compound; space group; system; method; remark; result
Ge2 La6 S1 Te3; #2; neutral lanthanum vacancy (V_La) (next to 3 Ge and 3 Te), 36-atom supercell, referenced to the pure elements; HSE06; doubtful: it includes the strain energy of another functional's geometry; energy of formation 4.34 eV
YbRu2Si2 (ytterbium ruthenium silicide); #139; (100) facet, 8.3 Å slab; r2SCAN; doubtful; D(E) averaged from about 0.2 eV below to about 0.2 eV above E_F 1.655 states/eV per atom
ZrNb3N4 (zirconium niobium nitride); #187; (11-20) facet, 7.5 Å slab; PBEsol; -; surface energy per unit area 2.84 J/m^2
stannite Cu2ZnSnS4; -; substitutional zirconium on the tin site (Zr_Sn), 1 out of 4; HSE06; -; "cell parameter a 5.452 Å; unit-cell parameter c 10.89 Å; average distance from the dopant site to its 4 nearest neighbors 2.423 Å; ΔV/V (per-atom volumes) 0.201 %"
Be1 C1 N2; #122; substitutional antimony on the beryllium site (Sb_Be), 1 out of 12; HISS; doubtful; calculated widest band gap in the vicinity of the Fermi level 2.295 eV
PrRuGe (praseodymium ruthenium germanide); #129; (100) facet, 4.2 Å slab; PBEsol; -; magnetic moment per atom 0.60 μB/atom
(100) intermetallic Fe2Pd3Ni surface; #12; 3.9 Å slab; HSE06; -; work function φ 4.13 eV
YCo4Ni8; C2/m; neutral Ni vacancy (14-fold site), 26-atom cell, from the pure elements; PBEsol; -; energy of formation 1.68 eV
MoAs2 (molybdenum arsenide); #12; (110) facet, 6.1 Å slab; PBEsol; -; work function φ 4.78 eV
(101) intermetallic ZrTiSn surface; #129; 10.6 Å slab; HSE12; -; work function φ 2.74 eV
C1 Mo1 N1 Ta1; #164; substitutional phosphorus on the carbon site (P_C), 1 out of 8; MACE-MPA-0 (machine-learned potential); -; ΔE_sub -0.08 eV
intermetallic YRhZn4; #216; -; r²SCAN+D3(BJ)-ATM; -; "calculated widest band gap in the vicinity of the Fermi level 0.418 eV; calculated gap between the highest occupied and lowest unoccupied levels 0.418 eV"
Al3 Ga2 N4 P1; #119; -; r2SCAN; -; "calculated widest band gap in the vicinity of the Fermi level 0.272 eV; calculated gap between the highest occupied and lowest unoccupied levels 0.272 eV"
(110) ordered CuS0.5Te0.5 surface; #122; 5.8 Å slab; BEEF-vdW; -; surface energy per unit area 0.38 J/m^2
InGa5Sb6 (indium gallium antimonide); #1; substitutional zinc on the indium site (Zn_In), 1 out of 4; HSE06; -; "calculated widest band gap in the vicinity of the Fermi level 0.503 eV; calculated gap between the highest occupied and lowest unoccupied levels 0.000 eV"
intermetallic IrCu2Al3; #123; neutral iridium on the copper site (Ir_Cu), 24-site supercell; PBEsol; -; D(E) averaged from about 0.4 eV below to about 0.4 eV above E_F 0.297 states/eV per atom
Ti5CrN6 (titanium chromium nitride); #12; substitutional hafnium on the titanium site (Hf_Ti) (site 3 of 3), 1 out of 15; PBEsol; not the ground state; "D(E) averaged from about 0.4 eV below to about 0.4 eV above E_F 0.488 states/eV per atom; near-E_F spin polarization 12.86 %; total magnetic moment per cell 6.026 Bohr magnetons; largest single-site spin moment (m_max) 1.828 Bohr magnetons"
Cs2KIrH6; Fm-3m; -; PET-MAD-S 1.6 (machine-learned potential); without LO-TO splitting; highest phonon wavenumber at q = 0 (without LO–TO splitting) 1942 cm^-1
Ba2N; R-3m; (10-11) surface, 6.7 Å film; SOGGA; -; surface energy per unit area 0.29 J/m^2
Ge5 Ni7 Pt1 Si3; #6; substitutional iron on the nickel site (Fe_Ni) (site 2 of 7), 1 out of 14; r2SCAN; -; ΔE_sub 0.81 eV
ordered Ta0.5Nb0.5Zn3; #25; -; PBEsol+DMFT; -; calculated energy band gap 0.00 eV
LaY5As6; C2/m; neutral As interstitial, 36-atom cell; PBEsol; -; D(E) averaged from about 0.4 eV below to about 0.4 eV above E_F 0.186 states/eV per atom
Ga6 S1 Se5; -; ultrathin sheet; r2SCAN; -; "cell parameter a 3.742 Å; cell length b 19.44 Å; thickness excluding van der Waals radii 4.794 Å"
NbWS4 (niobium tungsten sulfide); #160; neutral niobium on the tungsten site (Nb_W) (site 1 of 2), 36-site supercell; optB88-vdW; -; D(E) averaged from about 0.4 eV below to about 0.4 eV above E_F 0.464 states/eV per atom